DFT results

crystal & system & theory & remark & (+2/+1) charge transition level above the VBM of In0.5Ga0.5As [eV] & (+1/0) charge transition level above the VBM of In0.5Ga0.5As [eV] \\
\hline
interstitial O near the interface of Al2O3 on cation-terminated In0.5Ga0.5As(001) & 0.7 Å into the In0.5Ga0.5As from interface 2, the lower cation-terminated (001) face of In0.5Ga0.5As against Al2O3, bonded to 1 As + 1 In at charge +2, bonded to 1 Al + 1 Ga + 1 In at charge -2 & TASK & one site in one model; one charge is only metastable; the same calculation in HSE06 missed its lab check & -0.66 & -0.46 \\